First-principles data

rhombohedral AlBiO3 | r²SCAN+rVV10 | net magnetic moment μ: 0.0 Bohr magnetons per atom
CaGaTi(PO4)3 (space group R3c) | Boltzmann equation in r²SCAN+U | off-diagonal share of the phonon thermal conductivity at room temperature in an r2SCAN+U BTE calculation: 48.76 % | lattice thermal conductivity anisotropy κ_max/κ_min at room temperature (r2SCAN+U, BTE): 1.08 | lattice thermal conductivity along the least conductive direction at room temperature (BTE, r2SCAN+U): 1.57 W/m-K | mean relative phonon linewidth at room temperature (BTE, r2SCAN+U): 4.76 % | r2SCAN+U direction-averaged lattice thermal conductivity κ_L at room temperature: 1.66 W/m-K
Bi3La3O11 (110) (space group Pn-3) | r2SCAN (remark: perhaps lowered by a distortion) | surface energy γ: 0.5 J/m2
Mo3Tm2Si4 (100) (space group P21/c) | r2SCAN | surface energy γ: 1.8 J/m2
BaCuScS3 (space group Cmcm) | AMSET (on r²SCAN's bands) | μ_n (photodiode): 21.5 cm²/Vs | μ_h (photodiode): 17.0 cm²/Vs
ThSiTe (001) (space group I4/mmm) | r2SCAN | electron work function: 5.1 eV
GaHf4N2 (10-11) (space group P63/mmc) | r2SCAN | surface energy γ: 1.9 J/m2
BiAgOTe (space group P4/nmm) | r²SCAN+rVV10 | shear modulus μ: 35 GPa | elastic modulus: 90 GPa